First-principles data

Compound & Space group & Theory & Bulk elastic modulus [GPa] \\
\hline
C$_2$H$_8$NCl & P2$_1$/m & r2SCAN+rVV10 & 15 \\
Hf$_4$SeS & P$\bar{6}$m2 & r2SCAN & 132 \\
BiMgTiP$_3$O$_{12}$ & R3c & r2SCAN & 108 \\
Ba2HfS4 & I4/mmm & r2SCAN+rVV10 & 64 \\
Mg3MnSe4 & Pmn21 & r2SCAN+rVV10 & 52 \\
ZrAuF$_6$ & P$\bar{1}$ & r2SCAN+rVV10 & 33 \\
Ca5CuGa4 & P4/mmm & r2SCAN & 42 \\
Ag$_3$SiTe$_4$ & I$\bar{4}$2m & r2SCAN+rVV10 & 50 \\
Cu$_2$Pt$_5$Fe & I4/mmm & r2SCAN & 230 \\
SrMg6Au4 & P-6m2 & r2SCAN & 65 \\
V6FeNi & Pm-3 & r2SCAN & 199 \\
Na2VO2(PO4) & P21/c & r2SCAN & 28 \\
Ni(SO4)2 & R3 & r2SCAN+U & 22 \\
FeMoTa$_4$ & P4/mmm & r2SCAN & 219 \\
SnIrCoTi & F$\bar{4}$3m & r2SCAN & 196 \\
Na$_3$SiO$_3$(OH)·H$_2$O & P2$_1$/c & r2SCAN & 53 \\
Zn$_4$AuAgLa$_2$ & Amm2 & r2SCAN & 75 \\
Ti$_4$CAs$_2$P & P$\bar{3}$m1 & r2SCAN & 157 \\
TmBi2O4Br & P4/mmm & r2SCAN & 77 \\
InIrZr$_2$ & P4/mmm & r2SCAN & 129 \\
K$_4$B$_{10}$O$_{19}$H$_4$ & C2/c & r2SCAN & 36 \\
IrNiY$_2$Si$_4$ & Amm2 & r2SCAN & 134 \\
Li4PtGaO6 & C2 & r2SCAN & 114 \\
Pd$_2$LaSr & P2$_1$/m & r2SCAN & 52 \\